Calculated properties

crystal & symmetry & case & functional & average nearest-neighbor distance ⟨d$_{NN}$⟩ [Å] & ⟨d$_{NN}$⟩ (Hf site, 6-fold coordination) [Å] \\
\hline
ordered HfSe$_{0.5}$S$_{0.5}$ & P$\bar{3}$m1 & fixed Ti$_2$SeS cell & r2SCAN & 2.530 & 2.539 \\